1. a-SiN:H ([H] = 20 at.%, cell composition Si₄₄N₆₂H₂₆), reaction Si-H + HBr → Si-Br + H2 of one molecule with one Si-H bond, scissile bond 1.47 Å, one site picked for a low-lying TS, Si reaction center bound to 1 H and 3 N, departing H bound to 1 Si: PBE0-D3(BJ) on r2SCAN+rVV10 geometries (remark: the glass is a bond-switching model; the molecule splits at another bond first) calculated zone-center band gap of the reacted supercell 5.51 eV
2. borosilicate glass with four B to 15 Si (modelled as Si30B8O72), reaction Si-O + H2O → Si-OH + H-O of one molecule with one Si-O bond, at one 1.62 Å bond picked for a low transition state, with the attacked Si bonded to 4 O, and the leaving O to 2 Si at an angle of 149° to the bond: PBE0-D3(BJ) on r2SCAN+rVV10 geometries (remark: the glass is a bond-switching model) calculated gamma-point energy gap of the simulation cell before exposure to the molecule 8.28 eV, calculated zone-centre energy gap of the cell before the neighbouring molecule reacts 7.91 eV, calculated transition-state band gap at Γ 8.03 eV, calculated zone-center band gap of the reacted supercell 8.28 eV